Calculated properties

crystal  space group  functional  result
cubic antiperovskite Li3HS  -  r²SCAN+rVV10  volume per atom 10.8 Å3/atom
cubic PtCa2Li  Fm-3m, no. 225  r²SCAN, from the optical spectrum  free-carrier plasma energy 4.06 eV
hexagonal SrP  P-62m, no. 189  an independent-particle absorption spectrum (r²SCAN+rVV10, shifted to HSE06's gap)  optical anisotropy Δn (589 nm) 0.932; index of refraction at 589 nm 3.10; theoretical energy of the absorption threshold above the fundamental gap 0.75 eV
triclinic NO2ClF2  P-1, no. 2  an optimally tuned hybrid  theoretical E_gap 7.81 eV
monoclinic Y3CaSi4C2  P2/m, no. 10  r²SCAN  enthalpy of formation -0.58 eV/atom
rhombohedral magnesium orthotellurate (Mg3TeO6)  R3, no. 146  a calculation of effective masses (r²SCAN on HSE06's structure, without spin-orbit coupling)  average effective mass of holes 7.36 mₑ; m*_DOS,e 0.46 mₑ; lightest principal electron mass 0.46 mₑ; largest principal value of the conduction-band effective mass tensor 0.48 mₑ; energy separation to the next conduction band at the CBM 4.57 eV; hole density-of-states effective mass 17.48 mₑ
tetragonal BiCaLiTe  P4/nmm, no. 129  r²SCAN+rVV10  lowest plasma energy ħω_p over all polarisations 0.18 eV; solar-weighted absorptance of a planar surface 47 %; localised surface plasmon Q factor (−ε1/ε2) for 633 nm light 0.00; reflectance at 633 nm 49 %
tetragonal Al2Zn2La  I4/mmm, no. 139  r²SCAN  net transport spin polarization along the majority-spin direction 0.0 %